Crystal & Case & Functional & Remark & log10 k$_{ads}$→TS (k in s⁻¹) at 1000 °C \\
\hline
biaxially strained (+1.5%) clean Si(001)-(2×1) & reaction Si2H6(g) → Si2H5* + H* (dissociative adsorption) at the two atoms of one dimer (bare Si and bare Si), slab model with a 2.44 nm² lateral cell & transition-state theory on HSE06-D3(BJ)//r2SCAN+rVV10 & r2SCAN+rVV10 missed its lab check on barriers & 10.9 \\